triclinic C₄H₁₂BKO₁₂Sr (P1) / r²SCAN+rVV10 and r²SCAN (remark: signs depend on the cell's orientation) / piezoelectric stress coefficient e21 -0.06 C/m² / piezoelectric stress coefficient e22 0.26 C/m² / piezoelectric stress coefficient e23 -0.21 C/m² / piezoelectric stress coefficient e24 0.08 C/m² / piezoelectric stress coefficient e25 -0.04 C/m² / piezoelectric stress coefficient e26 0.01 C/m²
monoclinic BaAg₂GeSe₂S₂ (C2) / r²SCAN+rVV10 and r²SCAN (remark: signs depend on the cell's orientation) / piezoelectric stress coefficient e14 -0.02 C/m² / piezoelectric stress coefficient e16 -0.04 C/m² / piezoelectric stress coefficient e21 -0.21 C/m² / piezoelectric stress coefficient e22 0.03 C/m² / piezoelectric stress coefficient e23 0.09 C/m² / piezoelectric stress coefficient e25 -0.05 C/m²
YInSe2 (R3m) / r²SCAN+rVV10 and r²SCAN (remark: signs depend on the cell's orientation) / piezoelectric stress coefficient e15 0.24 C/m² / piezoelectric stress coefficient e22 -0.25 C/m² / piezoelectric stress coefficient e31 0.69 C/m² / piezoelectric stress coefficient e33 0.51 C/m²
AgAl5Se8 (P-42m) / r²SCAN+rVV10 and r²SCAN (remark: signs depend on the cell's orientation) / piezoelectric stress coefficient e14 -0.09 C/m² / piezoelectric stress coefficient e36 -0.18 C/m²